Computed values

[ωB97M-V/C-PCM//B3LYP-D4] reaction in which HF cleaves the B–O bond of the borosilicate glass model fragment B(OH)2-OSi(OH)3 in an aqueous medium, 1 M etchant, 2 more waters treated explicitly, associative channel (remark: this method missed its lab check; in ωB97M-V/SMD it lies below a neighboring minimum, so is no barrier from that side): relative free energy of the second transition structure (H transfer) at 25 °C, with the sum of the isolated reactants set to zero = 36.8 kJ mol⁻¹